When a Ga atom (neighbours O at 1.79, 1.86, 1.93 and 1.96 Å; nearest metal Ga at 3.11 Å; 3.97 Å from the defect) at an O vacancy holding one H (charge 0; as H on metal; the missing O was bonded to 2 Ga and 2 Zn; nearest metals Zn at 1.7 Å, Ga at 2.1 Å, Zn at 2.4 Å, Ga at 2.5 Å and Ga at 3.5 Å) in amorphous Ga-Zn oxide (Ga:Zn = 2:1) is calculated with LAK on r2SCAN geometries (remark: not checked against measurements; a learned potential made the glass; the isotropic part lacks core polarization; this form is never the stable one in HSE06), the isotropic ⁶⁹Ga hyperfine coupling is 89.0 MHz, the principal ⁶⁹Ga hyperfine value (smallest in size) is 86.0 MHz, the principal ⁶⁹Ga hyperfine value (middle in size) is 86.0 MHz and the principal ⁶⁹Ga hyperfine value (largest in size) is 97.0 MHz. We ran LAK on r2SCAN geometries on a Ga atom (neighbours O at 1.85, 1.90, 1.91, 1.98 and 2.13 Å; nearest metal Ga at 2.91 Å; 5.05 Å from the defect) at an O vacancy holding one H (charge 0; as H on metal; the missing O was bonded to 1 In and 3 Ga; nearest metals Ga at 1.9 Å, Ga at 2.1 Å, In at 2.3 Å, Ga at 2.3 Å and In at 3.5 Å) in amorphous In-Ga-O with In:Ga = 1:5 (remark: not checked against measurements; a learned potential made the glass; it may ionize in a larger cell; the isotropic part lacks core polarization; this form is never the stable one in HSE06) and found that its isotropic ⁶⁹Ga hyperfine coupling is 125 MHz, its principal ⁶⁹Ga hyperfine value (smallest in size) is 121 MHz, its principal ⁶⁹Ga hyperfine value (middle in size) is 121 MHz and its principal ⁶⁹Ga hyperfine value (largest in size) is 134 MHz. When a Ga atom (neighbours O at 1.89, 1.89, 1.90, 1.95 and 2.14 Å; nearest metal Ga at 2.87 Å; 4.27 Å from the defect) at an O vacancy holding one H (charge 0; as H on metal; the missing O was bonded to 3 Ga; nearest metals Ga at 1.6 Å, Ga at 1.8 Å, Ga at 2.0 Å, Ga at 3.2 Å and Ga at 3.4 Å) in a-Ga$_2$O$_3$ is calculated with r2SCAN meta-GGA (remark: not checked against measurements; a learned potential made the glass; this method's Ga and In couplings were 30 to 70% too small in two measured radicals; the isotropic part lacks core polarization; this form is never the stable one in HSE06), the isotropic ⁶⁹Ga hyperfine coupling is 86.8 MHz, the principal ⁶⁹Ga hyperfine value (smallest in size) is 83.7 MHz, the principal ⁶⁹Ga hyperfine value (middle in size) is 84.1 MHz and the principal ⁶⁹Ga hyperfine value (largest in size) is 92.6 MHz. When a Ga atom (neighbours O at 1.85, 1.87, 1.93 and 1.96 Å; nearest metal Ga at 2.85 Å; 2.28 Å from the defect) at an O vacancy holding one H (charge 0; as H on metal; the missing O was bonded to 3 Ga; nearest metals Ga at 1.7 Å, Ga at 2.2 Å, Ga at 2.3 Å, Zn at 3.2 Å and Ga at 3.5 Å) in amorphous Ga-Zn-O with Ga:Zn = 5:1 is calculated with HSE06 on r2SCAN geometries (remark: not checked against measurements; a learned potential made the glass; this method's Ga and In couplings were 30 to 70% too small in two measured radicals; the isotropic part lacks core polarization; this form is never the stable one in HSE06), the isotropic ⁶⁹Ga hyperfine coupling is 277 MHz, the principal ⁶⁹Ga hyperfine value (smallest in size) is 254 MHz, the principal ⁶⁹Ga hyperfine value (middle in size) is 255 MHz and the principal ⁶⁹Ga hyperfine value (largest in size) is 320 MHz. When a Ga atom (neighbours O at 1.83, 1.83 and 1.85 Å; nearest metal Zn at 3.03 Å; 1.85 Å from the defect) with the most spin in its sphere at an O vacancy (charge +1; the missing O was bonded to 1 In, 1 Ga and 1 Zn; nearest metals Ga at 1.9 Å, Zn at 2.3 Å, In at 2.5 Å, Zn at 3.2 Å and In at 3.4 Å) in a-InGaZnO$_4$ is calculated with r2SCAN meta-GGA (remark: not checked against measurements; a learned potential made the glass; it may ionize in a larger cell; this method's Ga and In couplings were 30 to 70% too small in two measured radicals; the isotropic part lacks core polarization; this form is never the stable one in HSE06), the isotropic ⁶⁹Ga hyperfine coupling is 1852 MHz, the principal ⁶⁹Ga hyperfine value (smallest in size) is 1791 MHz, the principal ⁶⁹Ga hyperfine value (middle in size) is 1792 MHz and the principal ⁶⁹Ga hyperfine value (largest in size) is 1972 MHz. We ran HSE06 on r2SCAN geometries on a Ga atom (neighbours O at 1.92, 1.96, 1.98, 2.00, 2.00 and 2.05 Å; nearest metal Ga at 2.86 Å; 4.53 Å from the defect) at an O vacancy (charge +1; the missing O was bonded to 2 In and 1 Ga; nearest metals Ga at 1.9 Å, In at 2.1 Å, In at 2.7 Å, Ga at 3.5 Å and Ga at 3.5 Å) in amorphous In-Ga oxide (In:Ga = 1:2) (remark: not checked against measurements; a learned potential made the glass; this method's Ga and In couplings were 30 to 70% too small in two measured radicals; the isotropic part lacks core polarization; this form is never the stable one in HSE06) and found that its isotropic ⁶⁹Ga hyperfine coupling is 27.8 MHz, its principal ⁶⁹Ga hyperfine value (smallest in size) is 26.8 MHz, its principal ⁶⁹Ga hyperfine value (middle in size) is 26.9 MHz and its principal ⁶⁹Ga hyperfine value (largest in size) is 29.6 MHz. We ran LAK on r2SCAN geometries on a Ga atom (neighbours O at 1.81, 1.83, 1.88 and 1.92 Å; nearest metal Zn at 3.16 Å; 4.95 Å from the defect) at an O vacancy (charge +1; the missing O was bonded to 1 Ga and 3 Zn; nearest metals Zn at 1.4 Å, Zn at 2.1 Å, Zn at 2.2 Å, Ga at 2.3 Å and Zn at 3.4 Å) in amorphous Ga-Zn-O with Ga:Zn = 1:5 (remark: not checked against measurements; a learned potential made the glass; the isotropic part lacks core polarization; this form is never the stable one in HSE06) and found that its isotropic ⁶⁹Ga hyperfine coupling is 42.9 MHz, its principal ⁶⁹Ga hyperfine value (smallest in size) is 40.3 MHz, its principal ⁶⁹Ga hyperfine value (middle in size) is 40.4 MHz and its principal ⁶⁹Ga hyperfine value (largest in size) is 47.9 MHz. We ran r2SCAN meta-GGA on a Ga atom (neighbours O at 1.82, 1.83 and 1.85 Å; nearest metal Zn at 3.14 Å; 1.9 Å from the defect) at an O vacancy (charge +1; the missing O was bonded to 2 Ga and 1 Zn; nearest metals Ga at 1.8 Å, Ga at 1.9 Å, Zn at 2.6 Å, Ga at 3.5 Å and Ga at 3.8 Å) in amorphous Ga-Zn-O with Ga:Zn = 1:1 (remark: not checked against measurements; a learned potential made the glass; this method's Ga and In couplings were 30 to 70% too small in two measured radicals; the isotropic part lacks core polarization; this form is never the stable one in HSE06) and found that its isotropic ⁶⁹Ga hyperfine coupling is 662 MHz, its principal ⁶⁹Ga hyperfine value (smallest in size) is 618 MHz, its principal ⁶⁹Ga hyperfine value (middle in size) is 621 MHz and its principal ⁶⁹Ga hyperfine value (largest in size) is 747 MHz. We ran r2SCAN meta-GGA on the metal with the most spin at an O vacancy (charge +1) in amorphous In-Ga-Zn oxide (In:Ga:Zn = 1:4:1) (remark: not checked against measurements; a learned potential made the glass; this method's Ga and In couplings were 30 to 70% too small in two measured radicals; the isotropic part lacks core polarization; such forms are almost never the stable ones; some sites may ionize in a larger cell) and found that its isotropic ⁶⁹Ga hyperfine coupling (mean over 23 sites where that is Ga) is 1863 MHz, its isotropic ⁶⁹Ga hyperfine coupling (lowest of 23 sites where that is Ga) is 929 MHz, its isotropic ⁶⁹Ga hyperfine coupling (highest of 23 sites where that is Ga) is 3405 MHz, its scatter (1σ) of the isotropic ⁶⁹Ga hyperfine coupling (over 23 sites where that is Ga) is 673 MHz, its isotropic ⁶⁹Ga hyperfine coupling (mean over the 19 sites where it's bonded to 3 O) is 1837 MHz and its isotropic ⁶⁹Ga hyperfine coupling (mean over the 4 sites where it's bonded to 4 O) is 1988 MHz. When a Ga atom (neighbours O at 1.81, 1.81 and 1.81 Å; nearest metal Ga at 2.73 Å; 1.76 Å from the defect) at an O vacancy (charge +1; the missing O was bonded to 2 Ga and 1 Zn; nearest metals Ga at 1.6 Å, Ga at 1.8 Å, Zn at 2.5 Å, Ga at 3.4 Å and Zn at 3.5 Å) in amorphous phase of In-Ga-Zn-O with 1:3:6 cation stoichiometry is calculated with r2SCAN meta-GGA (remark: not checked against measurements; a learned potential made the glass; this method's Ga and In couplings were 30 to 70% too small in two measured radicals; the isotropic part lacks core polarization; this form is never the stable one in HSE06), the isotropic ⁶⁹Ga hyperfine coupling is 460 MHz, the principal ⁶⁹Ga hyperfine value (smallest in size) is 407 MHz, the principal ⁶⁹Ga hyperfine value (middle in size) is 409 MHz and the principal ⁶⁹Ga hyperfine value (largest in size) is 566 MHz. When the metal with the most spin at an O vacancy holding one H (charge 0; with one electron trapped on metals) in amorphous Ga-Zn oxide (Ga:Zn = 1:2) is calculated with r2SCAN meta-GGA (remark: not checked against measurements; a learned potential made the glass; this method's Ga and In couplings were 30 to 70% too small in two measured radicals; the isotropic part lacks core polarization; such forms are almost never the stable ones; some sites may ionize in a larger cell), the isotropic ⁶⁹Ga hyperfine coupling (mean over 8 sites where that is Ga) is 2060 MHz, the isotropic ⁶⁹Ga hyperfine coupling (lowest of 8 sites where that is Ga) is 1049 MHz, the isotropic ⁶⁹Ga hyperfine coupling (highest of 8 sites where that is Ga) is 3141 MHz and the scatter (1σ) of the isotropic ⁶⁹Ga hyperfine coupling (over 8 sites where that is Ga) is 722 MHz. We ran LAK on r2SCAN geometries on a Ga atom (neighbours O at 1.80, 1.87 and 2.09 Å; nearest metal Zn at 3.10 Å; 1.73 Å from the defect) with the most spin in its sphere at an O vacancy (charge +1; the missing O was bonded to 1 In and 2 Ga; nearest metals Ga at 1.7 Å, In at 2.1 Å, Ga at 2.3 Å, Ga at 3.2 Å and Ga at 3.7 Å) in amorphous In-Ga-Zn oxide (In:Ga:Zn = 2:3:1) (remark: not checked against measurements; a learned potential made the glass; the isotropic part lacks core polarization; this form is never the stable one in HSE06) and found that its isotropic ⁶⁹Ga hyperfine coupling is 2656 MHz, its principal ⁶⁹Ga hyperfine value (smallest in size) is 2582 MHz, its principal ⁶⁹Ga hyperfine value (middle in size) is 2586 MHz and its principal ⁶⁹Ga hyperfine value (largest in size) is 2800 MHz. We ran LAK on r2SCAN geometries on a Ga atom (neighbours O at 1.84, 1.85, 1.86 and 1.92 Å; nearest metal Zn at 2.82 Å; 4.86 Å from the defect) at an O vacancy holding one H (charge 0; as H on metal; the missing O was bonded to 1 Ga and 3 Zn; nearest metals Zn at 1.4 Å, Ga at 1.8 Å, Ga at 3.2 Å, Zn at 3.4 Å and Ga at 3.6 Å) in amorphous phase of In-Ga-Zn-O with 1:3:2 cation stoichiometry (remark: not checked against measurements; a learned potential made the glass; the isotropic part lacks core polarization; this form is never the stable one in HSE06) and found that its isotropic ⁶⁹Ga hyperfine coupling is 70.9 MHz, its principal ⁶⁹Ga hyperfine value (smallest in size) is 67.8 MHz, its principal ⁶⁹Ga hyperfine value (middle in size) is 67.9 MHz and its principal ⁶⁹Ga hyperfine value (largest in size) is 77.0 MHz. We ran HSE06 on r2SCAN geometries on a Ga atom (neighbours O at 1.80, 1.90, 1.92, 2.02 and 2.20 Å; H at 2.19 Å; nearest metal In at 2.99 Å; 2.19 Å from the defect) at interstitial H (charge 0; as H on metal; nearest metals Zn at 1.8 Å, Ga at 2.2 Å, In at 3.2 Å, In at 3.3 Å and Ga at 3.3 Å) in amorphous phase of In-Ga-Zn-O with 1:2:1 cation stoichiometry (remark: a learned potential made the glass; the structure isn't a minimum in HSE06; this method's Ga and In couplings were 30 to 70% too small in two measured radicals; the isotropic part lacks core polarization; this form is never the stable one in HSE06) and found that its isotropic ⁶⁹Ga hyperfine coupling is -108 MHz, its principal ⁶⁹Ga hyperfine value (smallest in size) is -99.0 MHz, its principal ⁶⁹Ga hyperfine value (middle in size) is -111 MHz and its principal ⁶⁹Ga hyperfine value (largest in size) is -114 MHz.